Computed values

PET-MAD-S 1.6+D3(BJ) (machine-learned potential) gives CdIn2GeN4 (I-42m) an arithmetic mean of the Voigt and Reuss shear moduli of 59.83 GPa, a modulus of elasticity (Hill average) of 158.4 GPa, an elastic tensor component C<sub>11</sub> of 206.9 GPa, an elastic tensor component C<sub>12</sub> of 125.1 GPa, an elastic tensor component C<sub>13</sub> of 128.9 GPa and an elastic tensor component C<sub>33</sub> of 173.0 GPa.
MACE-MPA-0 (machine-learned potential) gives Ba3SrTa2S9 (P-3m1) an arithmetic mean of the Voigt and Reuss shear moduli of 17.22 GPa, a modulus of elasticity (Hill average) of 45.95 GPa, an elastic tensor component C<sub>11</sub> of 71.24 GPa, an elastic tensor component C<sub>12</sub> of 35.60 GPa, an elastic tensor component C<sub>13</sub> of 33.12 GPa and an elastic tensor component C<sub>33</sub> of 70.07 GPa.
SevenNet-l3i5 (machine-learned potential) gives WV<sub>2</sub>C<sub>2</sub> (R-3m, No. 166) an arithmetic mean of the Voigt and Reuss shear moduli of 48.72 GPa, a modulus of elasticity (Hill average) of 135.2 GPa, an elastic tensor component C<sub>11</sub> of 260.0 GPa, an elastic tensor component C<sub>12</sub> of 145.2 GPa, an elastic tensor component C<sub>13</sub> of 183.6 GPa and an elastic tensor component C<sub>33</sub> of 259.7 GPa.
PET-OMat-S (machine-learned potential) predicts that In<sub>2</sub>Al<sub>2</sub>NSb<sub>3</sub> (Pmm2, No. 25) has an arithmetic mean of the Voigt and Reuss shear moduli of 19.89 GPa, a modulus of elasticity (Hill average) of 52.63 GPa, a Voigt-Reuss-Hill Poisson ratio ν<sub>VRH</sub> of 0.323, a longitudinal sound velocity v<sub>l</sub> (polycrystalline) of 3.823 km/s, a speed of sound (shear waves, polycrystal) of 1.955 km/s and a Debye temperature derived from elastic moduli of 218.9 K.